DFT results

K$_{3}$TeO$_{3}$F$_{3}$ (R3, No. 146) by HSE06 => computed E$_{g}$ 4.73 eV
WCu$_{6}$SiS$_{8}$ (P6$_{3}$mc, No. 186) by HSE06 => computed E$_{g}$ 2.23 eV
TaInO$_{4}$ (I4$_{1}$md, No. 109) by r2SCAN => computed E$_{g}$ 3.30 eV
RuNiMg$_{2}$Ge$_{2}$ (Ibam, No. 72) by HSE06 => computed E$_{g}$ 0.00 eV